Simulation summary

crystal & space group & case & method & workfunction [eV] \\
\hline
tetragonal TiIrAl$_{2}$ & I$\bar{4}$m2 & (100) slab, 11.7 Å thick & vdW-DF-cx & 4.09 \\